Compound & Symmetry & Theory & Remark & net spin moment [μ_B/atom] \\
\hline
Mn3S4 & I41/amd & r2SCAN & - & 0.00 \\
Sm4Fe3TiO12 & P-1 & r²SCAN+U & 4f moments left out & 0.20 \\
BIn$_{2}$Pt$_{8}$ & P4/mmm, No. 123 & r2SCAN & - & 0.00 \\
GeO$_{6}$Sn$_{2}$ & P4$_{2}$/mnm, No. 136 & r2SCAN & - & 0.00 \\
FeGeO$_{3}$ & Cc, No. 9 & r²SCAN+U & - & 0.00 \\
KO$_{3}$Sb & R-3, No. 148 & optB86b-vdW & - & 0.00 \\
Al$_{5}$Be$_{2}$Rh$_{6}$ & R-3m, No. 166 & r2SCAN & - & 0.00 \\
Be2(BH4)F3 & P21 & r²SCAN+rVV10 & - & 0.00 \\
O$_{6}$Sb$_{2}$Ti & P3, No. 143 & r²SCAN+D4 & - & 0.00 \\
PtSSi & P2$_{1}$/c, No. 14 & r2SCAN & - & 0.00 \\
NiPTa$_{4}$ & I422, No. 97 & r2SCAN & - & 0.00 \\
K2SiP2 & Ibam & PBE & - & 0.00 \\
I$_{2}$Pb & Pa-3, No. 205 & PBE & - & 0.00 \\
Hf2CN & Fd-3m & r2SCAN & - & 0.00 \\
Sr2Si & P21/c & r2SCAN & - & 0.00 \\
HfMgPd$_{2}$Sb$_{2}$ & I-42d, No. 122 & r2SCAN & - & 0.00 \\